an isolated pair of neutral C and Ni atoms, lowest electronic state found, relative to the separate atoms by scalar-relativistic ωB97M-V (remark: not checked against measurements) -> potential energy of interaction with the atoms 0.8 Å apart 50.93 eV, potential energy of interaction with the atoms 0.9 Å apart 27.82 eV, potential energy of interaction with the atoms 1 Å apart 14.72 eV, potential energy of interaction with the atoms 1.1 Å apart 6.874 eV, potential energy of interaction with the atoms 1.2 Å apart 2.120 eV, potential energy of interaction with the atoms 1.3 Å apart -0.673 eV
CHCCCH₂CHCO adsorbed on the Rh (211) facet by rev-vdW-DF2 -> net adsorbate charge (Bader partitioning of the electron density) -0.77 e, adsorbate-induced work function change, one adsorbate per 1.07 nm² -0.37 eV, highest harmonic vibrational frequency of the adsorbate 2993 cm^-1